## SiClI3* → SiI3* + Cl* on Si-terminated TiSi(210) (b < c < a)
RPBE//rev-vdW-DF2 results
remark: not checked against measurements; an adsorbate has partly split
reaction energy for separately adsorbed reactants and products: -0.50 eV

## organosilicate glass (SiCOH) with CH3/Si = 1/3 (Si30C10O55H30 model), one CO molecule
rev-vdW-DF2 on r2SCAN+rVV10 geometries results
remark: not checked against measurements; the glass is a bond-switching model; in some cells the gas only turns or shifts at the saddle, or the top is approximate, as no saddle converged, or a lower path may be missing
median Ea for permeation (highest transition state on the easiest route through the glass vs. the free gas, n = 5 cells): 0.48 eV

## gas-phase dissociative electron attachment e⁻ + IrCp(py) → Ir(py) + Cp⁻, py: pyridine
ωB97M-V//ωB97X-D3(BJ) results
remark: not checked against measurements
thermochemical threshold at 0 K: 3.32 eV

## wurtzite ZnO in P63mc, Sn on Zn's site, charge +1, spin 1/2, about C3v symmetry, nucleus: Sn with 4 O at 2.01 to 2.02 Å, part of the defect and with the most spin
DD-PBE0 on HSE06 geometries results
remark: probably depends on the cell's size
Voronoi atomic spin population ρ: 0.169 electrons

## bare (111) facet of bixbyite-structured Y2O3, reaction Y* + SiCl4(g) → [1 Si in Y's place, with 1 Cl adsorbed]* + YCl3(g) at a top Y atom (originally bonded to 5 O), cell area 1.94 nm²
rev-vdW-DF2//r2SCAN+rVV10 results
remark: not checked against measurements
conversion reaction energy: -1.63 eV

## bare (0001) face of cobalt, reaction Hf(NMe2)4 → Hf(NMe2)3* + NMe2* (Hf(NMe2)4 = tetrakis(dimethylamido)hafnium) at a full inhibitor layer of (dimethylamino)trimethylsilane (bound by SiMe3(NMe2) → SiC5H14N* + ½ H2; 2.0 per nm²), less one molecule per cell,, supercell area of 1.47 nm²
r2SCAN+rVV10 results
remark: not checked against measurements; an unconfirmed saddle; the inhibitors move aside, over an unknown barrier
ETS − E(separated reactants): -1.50 eV

## H-covered Si(001)-2×1, reaction SiCl2(g) + H* → SiHCl2* (insertion in a surface bond) at a surface Ge atom next to Si, 2.36 nm² cell
transition-state theory on RPBE//r2SCAN+rVV10 results
remark: not checked against measurements
log10 r (r in s⁻¹ per free site), from the gas phase at 1 Torr and 400 °C: -4.8
log10 r (r in s⁻¹ per free site), from the gas phase at 1 Torr and 600 °C: -3.3
log10 r (r in s⁻¹ per free site), from the gas phase at 1 Torr and 800 °C: -2.3
log10 r (r in s⁻¹ per free site), from the gas phase at 1 Torr and 1000 °C: -1.6

## isolated neutral Li–Si atom pair, lowest potential curve found, separated-atom asymptote set to zero
scalar-relativistic Hartree-Fock results
remark: not checked against measurements
interaction energy at a separation of 0.6 Å: 92.51 eV
interaction energy at a separation of 0.7 Å: 56.52 eV
interaction energy at a separation of 0.8 Å: 36.36 eV
interaction energy at a separation of 0.9 Å: 24.67 eV
interaction energy at a separation of 1 Å: 17.54 eV
interaction energy at a separation of 1.1 Å: 12.90 eV

## fluorinated monoclinic HfO2(-111), with 18.3 F per nm², I atom (bonded to Hf of the surface) of reacted HfI4 (split into HfI3 (on F) and I (on Hf)), coverage 0.76 per nm²
PBEsol ΔSCF on r2SCAN+rVV10 geometries results
remark: not checked against measurements; the surface is metastable, as it has a lower form; other products may be lower
chemical shift ΔEb of the iodine 3d5/2 binding energy relative to iodine bonded to hafnium in HfI4 vapour: -1.13 eV

## alpha-AlF3 (01-12), 6-fold coordinated site, ligand transfer F* + Hacac → acac* + HF, which hands acac to a top Al atom (originally bonded to 6 F), cell area 1.92 nm²
RPBE//r2SCAN+rVV10 results
remark: r2SCAN+rVV10 missed its lab check on barriers; a lower path may exist; the barrier may be largely the molecule's release from another site
barrier height measured from the adsorbed state: 2.39 eV
transition-state energy vs. reactants at infinite separation: 1.41 eV
reverse activation barrier relative to the adsorbed products: 2.03 eV

## Ir(CO) + Cl⁻ channel of DEA to gaseous IrCl(CO)
B2GP-PLYP-D3(BJ)//ωB97X-D3(BJ) results
remark: not checked against measurements
thermochemical threshold at 0 K: -0.25 eV

## a-SiO2 functionalized with OH at 4.1 groups/nm², C atom (in C4H12N2Sn; bonded to 3 H and N; one of 4 alike) of the adsorbed product of the step O-H* + O-Sn(NMe2)3* → (O)2Sn(NMe2)2* + HNMe2 (earlier: Sn(NMe2)4 binds at O-H and loses NMe2 as HNMe2), surface concentration Γ = 0.69 nm⁻²
PBEsol ΔSCF on r2SCAN+rVV10 geometries results
remark: its lab check passed, but had no case like this; one small patch, and a learned potential made the glass; the surface is metastable, as it has a lower form; the product may have lower forms
C 1s core ionization energy (relative to the vacuum level of the surface with no adsorbate, calibrated using one experimental peak): 291.59 eV